transition state 2 of the aqueous-phase Ga(OH)₂(H₂O)-AsH₂ + HF reaction (Ga–As scission, cluster model of GaAs), no further explicit waters, etchant at 1 mol/L, a path on which the metal first binds the new group; at this point: 2 H transfers
functional: B3LYP-D4/C-PCM
Ga-As distance (bond to the leaving group): 2.440 Å
magnitude of the imaginary frequency: 1216 cm-1